First-principles data

Task: estimate the r2SCAN on r2SCAN+rVV10 geometries result for a C atom (in C2H5Zn; bonded to 2 H, C and Zn) of the adsorbed product of the step ZnEt2 → ZnEt* + Et* on bare rutile TiO2(110) (coverage 0.87 per nm²) (remark: the product may have lower forms).
Answer: Bader charge of C (ground state) -0.23 e, Bader charge of C (with the core hole, counting its charge) -1.13 e and adsorbate's gain of Bader electrons with the core hole (which overstates the charge transfer) 0.19

Task: estimate the r2SCAN on r2SCAN+rVV10 geometries result for a C atom (in CH3Zn; bonded to 3 H and Zn) of reacted ZnMe2 (split into CH3Zn (on Co) and CH3 (on Co)) on Co(0001) (clean surface) (surface coverage 1.19 nm⁻²) (remark: other products may be lower; the hole is probably overscreened in this small cell; a charge-transfer final state, so the main line may lie higher).
Answer: Bader charge of C (with the core hole, counting its charge) -1.16 e and adsorbate's gain of Bader electrons with the core hole (which overstates the charge transfer) 0.69

Task: estimate the r2SCAN on r2SCAN+rVV10 geometries result for a C atom (bonded to H, C and 2 Co, and to Al of the surface) of intact adsorbed dicobalt hexacarbonyl tert-butylacetylene on clean (0001) face of Al2O3 in the alpha phase (surface coverage 0.73 nm⁻²) (remark: a bond of the surface opens).
Answer: Bader charge of C (ground state) -0.69 e, Bader charge of C (with the core hole, counting its charge) -1.44 e and adsorbate's gain of Bader electrons with the core hole (which overstates the charge transfer) 0.17

Q: What does r2SCAN on r2SCAN+rVV10 geometries give for a C atom (bonded to O and 2 C, and to Ru of the surface; C-O 1.39 Å, C-C 1.46 to 1.51 Å, C-surface Ru 2.32 Å; one of 2 alike) of intact adsorbed Ru(acac)3 on bare Ru(0001) (coverage 0.63 per nm²) (remark: partly dissociated, with a bond stretched by over 18%)?
A: The Bader charge of C (ground state) is 0.46 e, the Bader charge of C (with the core hole, counting its charge) is -0.56 e, the adsorbate's gain of Bader electrons with the core hole (which overstates the charge transfer) is 0.93 and the range of the initial-state C 1s shifts over the like atoms (highest less lowest) is 0.20 eV.